Simulation summary

Formula, Symmetry, Method, Mixing enthalpy with respect to P4/mmm Sc2RuPd and P4/mmm Sc2FePd [meV atom⁻¹]
FePd4Ru3Sc8, I4/mmm, r²SCAN, 2.367